Computed values

compound & space group & functional & enthalpy of formation [eV/atom] \\
\hline
hexagonal BiLiSr & P6$_{3}$/mmc, no. 194 & r2SCAN+rVV10 & -1.00 \\
rhombohedral Hg$_{4}$InTl$_{2}$ & R$\bar{3}$m, no. 166 & r2SCAN & 0.04 \\
monoclinic As$_{3}$Ba$_{4}$Cd$_{2}$Sb & Cm, no. 8 & r2SCAN+rVV10 & -1.13 \\
monoclinic cadmium orthoborate & C2/m, no. 12 & r2SCAN & -1.72 \\